DFT results

At the r2SCAN level, GaPtPd$_{6}$ [P4/mmm] shows an electrons per atom (filled shells, Ga 4p) of 2.0 and a band centre from the Fermi level (filled shells, Ga 4p) of -3.93 eV.
According to r2SCAN, Sn$_{3}$RuLa [Pm$\bar{3}$n] has an electrons per atom (filled shells, La 5d) of 2.2, a band centre from the Fermi level (filled shells, La 5d) of -2.87 eV, an electrons per atom (filled shells, La 4f) of 0.2, a band centre from the Fermi level (filled shells, La 4f) of -1.49 eV, an electrons per atom (filled shells, Ru 4d) of 7.6 and a band centre from the Fermi level (filled shells, Ru 4d) of -2.12 eV.
At the r2SCAN level, BaAuHF$_{6}$ [P$\bar{1}$] shows an electrons per atom (filled shells, Ba 5p) of 6.0, a band centre from the valence band top (filled shells, Ba 5p) of -9.18 eV, an electrons per atom (filled shells, Au 5d) of 8.6, a band centre from the valence band top (filled shells, Au 5d) of -2.57 eV, an electrons per atom (filled shells, H 1s) of 0.3 and a band centre from the valence band top (filled shells, H 1s) of -5.76 eV.
At the r2SCAN level, PdNi$_{2}$Ge$_{4}$ [R$\bar{3}$m] shows an electrons per atom (filled shells, Ge 4p) of 2.7 and a band centre from the Fermi level (filled shells, Ge 4p) of -4.03 eV.
At the r2SCAN level, La3Au3In8 [C2/m] shows an electrons per atom (filled shells, La 5d) of 2.2, a band centre from the Fermi level (filled shells, La 5d) of -2.28 eV, an electrons per atom (filled shells, La 4f) of 0.2, a band centre from the Fermi level (filled shells, La 4f) of -1.58 eV, an electrons per atom (filled shells, Au 5d) of 9.6 and a band centre from the Fermi level (filled shells, Au 5d) of -4.90 eV.
At the r2SCAN+rVV10 level, PuBr$_{3}$·6H$_{2}$O [P2/c] shows an electrons per atom (filled shells, Pu 6d) of 1.2, a band centre from the valence band top (filled shells, Pu 6d) of -5.34 eV, an electrons per atom (filled shells, Pu 5f) of 5.2, a band centre from the valence band top (filled shells, Pu 5f) of -0.61 eV, an electrons per atom (filled shells, O 2p) of 4.9 and a band centre from the valence band top (filled shells, O 2p) of -6.51 eV.
According to r2SCAN+rVV10, IrCdKCl$_{6}$ [P312] has an electrons per atom (filled shells, Cl 3p) of 5.5 and a band centre from the valence band top (filled shells, Cl 3p) of -3.02 eV.
According to r2SCAN, Rh$_{10}$GeAs$_{4}$ [R$\bar{3}$m] has an electrons per atom (filled shells, Rh 4d) of 8.3, a band centre from the Fermi level (filled shells, Rh 4d) of -2.51 eV, an electrons per atom (filled shells, Ge 4s) of 1.3, a band centre from the Fermi level (filled shells, Ge 4s) of -9.57 eV, an electrons per atom (filled shells, Ge 4p) of 2.7 and a band centre from the Fermi level (filled shells, Ge 4p) of -4.03 eV.